First-principles data

formula  space group  system  functional  remark  result
rock salt titanium mononitride  Fm-3m, #225  Ru dopant on a Ti site  DFT (PBEsol)  not checked against measurements  principal value of the isotropic elastic dipole tensor, P (positive = expansive) 1.1 eV
elemental silver (Ag)  Fm-3m, #225  substitutional Pd impurity  r2SCAN meta-GGA  the same calculation in PBEsol missed its lab check  principal value of the isotropic elastic dipole tensor, P (positive = expansive) -2.0 eV
fcc copper  -  substitutional P impurity  DFT (PBEsol)  this method missed its lab check  principal value of the isotropic elastic dipole tensor, P (positive = expansive) 1.0 eV
aluminum (Al)  Fm-3m, #225  substitutional Au impurity  DFT (PBEsol)  this method missed its lab check  principal value of the isotropic elastic dipole tensor, P (positive = expansive) -0.5 eV
CaF2-type cobalt disilicide  -  In dopant on a Si site  r2SCAN meta-GGA  not checked against measurements  principal value of the isotropic elastic dipole tensor, P (positive = expansive) 13.1 eV
fcc Ir  Fm-3m  Al on Ir's site  r2SCAN meta-GGA  the same calculation in PBEsol missed its lab check  principal value of the isotropic elastic dipole tensor, P (positive = expansive) -1.5 eV
rock salt magnesia  -  interstitial B, most stable configuration on the diffusion path  HSE06 hybrid DFT  not checked against measurements  isotropic elastic dipole in charge state +3 with the Fermi level at the VBM (positive for lattice expansion) 17.4 eV
body-centered cubic niobium metal  -  substitutional In impurity  RPBE  the same calculation in PBEsol missed its lab check  principal value of the isotropic elastic dipole tensor, P (positive = expansive) 3.6 eV
diamond-cubic germanium  Fd-3m, #227  substitutional C impurity, lowest-energy structure taken separately for each charge  HSE06 hybrid DFT  -  isotropic elastic dipole in charge state 0 (positive for lattice expansion) -12.8 eV
c-boron nitride  -  C dopant on a B site, lowest-energy structure taken separately for each charge  r2SCAN meta-GGA  not checked against measurements  isotropic elastic dipole in charge state +1 with the Fermi level at the VBM (positive for lattice expansion) -2.7 eV
Rh  Fm-3m  interstitial H, in the lowest form on its migration path  RPBE  the same calculation in PBEsol missed its lab check  principal value of the isotropic elastic dipole tensor, P (positive = expansive) 3.8 eV
diamond cubic Si  Fd-3m  interstitial vanadium (V, which isn't a vacancy), in its lowest form at each charge  DD-r2SCAN  the spin is unsure  isotropic elastic dipole in charge state +1 with the Fermi level at the VBM (positive for lattice expansion) 4.2 eV
B2 nickel monoaluminide  -  Sc dopant on an Al site  DFT (PBEsol)  not checked against measurements  principal value of the isotropic elastic dipole tensor, P (positive = expansive) 7.4 eV
gold (Au)  Fm-3m, #225  substitutional Ga impurity  DFT (PBEsol)  this method missed its lab check  principal value of the isotropic elastic dipole tensor, P (positive = expansive) -1.1 eV
carbon (C)  Fd-3m, #227  substitutional Mn impurity, lowest-energy structure taken separately for each charge  r2SCAN meta-GGA  -  isotropic elastic dipole in charge state +1 with the Fermi level at the VBM (positive for lattice expansion) 25.7 eV
nickel disilicide (NiSi2)  Fm-3m, #225  Li dopant on a Ni site  RPBE  not checked against measurements  principal value of the isotropic elastic dipole tensor, P (positive = expansive) 4.2 eV
molybdenum (Mo)  Im-3m, #229  Ni–vacancy pair, most stable configuration on the diffusion path  r2SCAN meta-GGA  the same calculation in PBEsol missed its lab check  principal value of the isotropic elastic dipole tensor, P (positive = expansive) -16.7 eV
face-centered cubic platinum  -  vacancy, most stable configuration on the diffusion path  DFT (PBEsol)  this method missed its lab check  principal value of the isotropic elastic dipole tensor, P (positive = expansive) -11.9 eV
cubic aluminum arsenide  -  Co dopant on an Al site, lowest-energy structure taken separately for each charge  r2SCAN meta-GGA  not checked against measurements  isotropic elastic dipole in charge state -1 with the Fermi level at the VBM (positive for lattice expansion) -1.1 eV
zinc-blende SiGe  F-43m  Se on Si's site, an ordered alloy, in its lowest form at each charge  HSE06 hybrid DFT  not checked against measurements  isotropic elastic dipole in charge state 0 (positive for lattice expansion) 4.8 eV
tungsten (W)  Im-3m, #229  substitutional Sb impurity  r2SCAN meta-GGA  the same calculation in PBEsol missed its lab check  principal value of the isotropic elastic dipole tensor, P (positive = expansive) 6.9 eV
CsCl-type ruthenium aluminide  -  Ti dopant on a Ru site  DFT (PBEsol)  not checked against measurements  principal value of the isotropic elastic dipole tensor, P (positive = expansive) 6.5 eV
Ni  Fm-3m  W on Ni's site  DFT (PBEsol)  the same calculation in RPBE missed its lab check  principal value of the isotropic elastic dipole tensor, P (positive = expansive) 6.6 eV
zinc blende ZnS  -  Ge dopant on a Zn site, lowest-energy structure taken separately for each charge  r2SCAN meta-GGA  not checked against measurements  isotropic elastic dipole in charge state +1 with the Fermi level at the VBM (positive for lattice expansion) 5.3 eV
zinc-blende InP  F-43m  Cl on P's site, in its lowest form at each charge  DD-r2SCAN  -  isotropic elastic dipole in charge state +2 with the Fermi level at the VBM (positive for lattice expansion) 6.7 eV
L12 scandium trialuminide  -  Fe dopant on a Sc site  RPBE  not checked against measurements  principal value of the isotropic elastic dipole tensor, P (positive = expansive) -4.7 eV
zinc blende silicon carbide  -  P dopant on a Si site, lowest-energy structure taken separately for each charge  DD-r2SCAN  not checked against measurements  isotropic elastic dipole in charge state +1 with the Fermi level at the VBM (positive for lattice expansion) -3.8 eV
rock salt titanium monocarbide  Fm-3m, #225  Sb dopant on a Ti site  r2SCAN meta-GGA  not checked against measurements  principal value of the isotropic elastic dipole tensor, P (positive = expansive) 9.4 eV